With GGA-PBEsol, we obtain for the band of the Si-O stretch of O bonded to C and Si (mixed with the symmetric Si-O stretch of O bonded to two Si; O-C stretch of CH3 bonded to O; 2 modes per cell) at the reacting site after the step O-H* + Si(nPr)(OMe)3 → O-Si(OMe)3* + C3H8 on amorphous SiO2 with a surface OH density of 4.1 nm⁻² (simulation cell of 1.5 nm²) (remark: not checked against measurements; one small patch, and a learned potential made the glass; the product may have lower forms; rough, from few k-points) an IR intensity per cell summed over both in-plane directions of 420 km/mol.